Crystal	Case	Method	Ionization potential [eV]
H<sub>2</sub>ZnO<sub>2</sub>	2D sheet, under an in-plane biaxial strain of +0.5%	DFT (PBEsol)	3.80